Computed values

| Compound | Space group | Case | Method | Remark | Result | measured |
|---|---|---|---|---|---|---|
| fluorite-type lutetium dihydride | Fm-3m | - | PBE | - | density 9.30 g/cm3; formation energy with respect to competing phases -25 meV atom⁻¹; cohesive energy E_c 3.56 eV atom⁻¹; DOS at E_F 0.20 per eV per atom | density 9.22 g/cm³ (fluorite) |
| Ni7Ga7C | P-1 | no spin | r2SCAN | - | enthalpy of formation -0.2 eV atom⁻¹ | - |
| Li2Ba2Ta3O10 | I4/mmm | (001) face | r2SCAN | - | surface energy 0.8 J m⁻² | - |
| MgPt8Ag | C2/m | - | PBE | - | density 17.84 g/cm3; formation energy with respect to competing phases 35 meV atom⁻¹; cohesive energy E_c 5.07 eV atom⁻¹; DOS at E_F 1.04 per eV per atom | - |
| M'-yttrium orthotantalate | P2/c | - | DD-r²SCANH with spin-orbit coupling | - | energy by which the lowest direct gap exceeds the band gap with the DD-r2SCANH functional 0.42 eV | - |
| calcium hafnium oxide (CaHfO3) | Cmcm | - | r2SCAN | - | average volume per atom 12 Å³ per atom | - |
| CuGaO2, doped with 10^15 cm⁻³ N, grown at 670 °C with anion share 0.4 and copper share 1 | - | - | Our DFT code (r²SCAN) | - | log₁₀ of the hole density in cm⁻³ 18.81; log₁₀ solid solubility (cm⁻³) 11.59; supersaturation in energy terms 0.637 eV | - |
| Gd2Cu3 | Cmce | - | r2SCAN | - | average volume per atom 19 Å³ per atom | - |
| A-lanthanum(III) oxide | - | (01-11) face | r2SCAN | - | VBM depth below vacuum 5.0 eV | - |
| HfO2: monoclinic HfO2 with 1 Mg and 1 O added, in charge state +2, structure 3c5993 | - | - | Our DFT code (PBEsol) | - | energy relative to the starting structure 1.39 eV | - |
| thallium-doped SnS with a dopant concentration of 10^20.1 cm⁻³, annealed at 275 °C after growth at 700 °C, an anion share of 1 and a hydrogen partial pressure of 10^−2.5 bar | - | - | VASP (PBEsol with hybrid band edges) | hydrogen from H2 or its compound with the anion, whichever gives it the lower chemical potential | log₁₀ of the hole density in cm⁻³ 20.15; log10 of the compensating charge concentration in cm⁻³ 15.8; supersaturation in energy terms -0.298 eV | - |
| yttrium hydride oxide (YHO) | Pnma | - | r²SCAN+D4 | - | density 4.73 g/cm3; formation energy with respect to competing phases -26 meV atom⁻¹ | - |
| AcSi2P2N7 | Pmn21 | (010) face | r2SCAN | - | surface energy 1.9 J m⁻² | - |
| Ca6InAsO2 | Fm-3m | - | r2SCAN | - | computed energy gap 0.0 eV | - |
| Ti4As5 | P-3m1 | - | r2SCAN | - | average volume per atom 18 Å³ per atom | - |
| TiPt2 | I4/mmm | - | r2SCAN | - | density 15.57 g/cm3; cohesive energy E_c 6.25 eV atom⁻¹; DOS at E_F 0.63 per eV per atom | - |
| La2Cu2Pb | P4/mbm | - | r2SCAN | - | magnetic moment per atom 0.0 μB/atom | - |
| ScMgGa | P-62m | - | PBE | - | density 3.81 g/cm3; formation energy with respect to competing phases 7 meV atom⁻¹; cohesive energy E_c 3.17 eV atom⁻¹; DOS at E_F 0.18 per eV per atom | - |
| LaNi2Si2 | I4/mmm | (112) face, without spin polarization | r2SCAN | - | surface energy 1.4 J m⁻² | - |
| actinium oxychloride (AcOCl) | P4/nmm | - | r2SCAN | - | enthalpy of formation -3.5 eV atom⁻¹ | - |
| Sr2GaNbO6 | I4/m | - | r2SCAN | - | enthalpy of formation -3.0 eV atom⁻¹ | - |
| GaZrSe | I4/mmm | - | r²SCAN+rVV10 | - | average volume per atom 19 Å³ per atom | - |
| BeSiO3 | Aem2 | - | PBEsol | - | magnetic moment per atom 0.0 μB/atom | - |
| niobium oxide phosphate (NbO(PO4)) | P4/n | - | r²SCAN+rVV10 | - | enthalpy of formation -2.7 eV atom⁻¹ | - |
| Si–O–Si(NH) dimer terminated by NC (left) and Cl (right) and strained by +1.5% | - | - | PBE | - | sum of the strain and steric energies 0.98 eV per dimer | - |
| diamond C(111) surface with 2/3 ML H and 1/3 ML SH | - | - | VASP (PBE) | counted from the hydrogen-terminated face | surface stress change Δτ -1.41 N/m | - |
| ordered K0.5Na1.5O | C2/m | - | r2SCAN | - | enthalpy of formation -1.2 eV atom⁻¹ | - |
| NdNiSb | P4/nmm | face: (0 0 1) | r²SCAN, with faces that a learned potential relaxed and DFT didn't | - | 5 nm particle formation energy from slabs optimized with a machine learning potential rather than DFT -0.667 eV atom⁻¹ | - |
| AcPdGe2 | Immm | (103) surface | r2SCAN | - | surface energy 1.0 J m⁻² | - |
| 7e15 cm-3 doped 2H-BP of thickness 10 µm | - | - | VASP (PBE) | - | V_(BR) 336 V; critical electric field 0.972 MV/cm; E-field for an electron avalanche coefficient of 10⁴ cm⁻¹ 1.13 MV/cm | - |
| KIO3 | R3c | - | r2SCAN | - | magnetic moment per atom 0.0 μB/atom | - |
| ordered K1.5Na0.5SO4 | P-3m1 | - | r2SCAN | - | self-trapping energy E_ST of a hole 1.13 eV; depth of the in-gap state of the self-trapped hole 2.63 eV | - |